Calculated properties

compound  symmetry  system  theory  remark  m_e* [m_0]  observed
strontium cadmium hydride (SrCd2H6)  C2/m  -  r²SCAN  doubtful  0.65  -
beryllium zinc selenide (BeZnSe2)  Pmc21  -  rSCAN  -  0.19  -
monoclinic WO3  P21/c  +3% shear strain between [010] and [001]  HSE06  -  0.42  unstrained WO3 (P21/c): electron mass = 0.9 m_e (298 K, approximate value)
ordered Cd0.75Zn0.25S0.5Te0.5  R3m  -  HISS+SOC  -  0.16  -
ordered Ti0.5Zr0.5O2  C2/m  -3% uniaxial strain along [001]  PBEsol  doubtful  3.85  -
Mg4ZnS5  R3m  -1.5% uniaxial strain along [11-20]  LDA  -  0.23  -
chalcopyrite CdSiP2  -  -  PBEsol  -  0.34  -
C10H8Cl2CuI2N2  P-1  +1% uniaxial strain along [100]  HSEsol  doubtful  2.91  -
cadmium magnesium tungsten oxide (Cd2MgWO6)  P21/c  -  PBEsol  -  0.76  -
C27H20OS2  P-1  -  HSE06+D3  -  4.87  -
NaBeAs  P4/nmm  -  TASK  -  0.41  -
α-B  R-3m  -1.6% uniaxial strain along [11-20]  HSE06  doubtful  0.60  unstrained B (β-rhombohedral, R-3m): electron mass = 4.5 m_e
Kr  P63/mmc  +2% uniaxial strain along [1-100], other dimensions held  r²SCAN  -  0.53  unstrained Kr (solid, Fm-3m): electron mass = 0.5 m_e (from Wannier series of methyl iodide impurity, impurity absorption spectra)
Ga2Al2PAs3  P3m1  +2% uniaxial strain along [0001]  PBEsol+D3(BJ)  -  0.31  -
C3H5ClN2Se  P21/c  -  rVV10  -  2.73  -
GeH3Cl  Cmc21  +2% biaxial strain in the (001) plane, other dimensions held  HLE17  -  0.79  -
zinc manganese fluoride (ZnMnF6)  P312  -  WC  -  1.95  -
ordered Cs2Cd0.5Zn0.5Sn  C2/m  -  r²SCAN  -  0.63  -
AuBa2O2Br  R-3m  -  HSE06  -  0.63  -
HfZrMo4O16  C2  -  WC  -  1.61  -
ordered Cu2CdSi0.5Ge0.5S4  Amm2  on the lattice of Cu4Zn2SiGeS8  PBEsol  -  0.16  -
HfMg2GeO6  R3  +1.2% uniaxial strain along [0001]  WC  -  0.44  -
Ga5InTe3Se3  Cm  +0.5% biaxial strain in the (001) plane  r2SCAN+D3(BJ)  -  0.27  -
lithium chromium bromide (Li2CrBr4)  C2/m  -  r²SCAN  -  1.68  -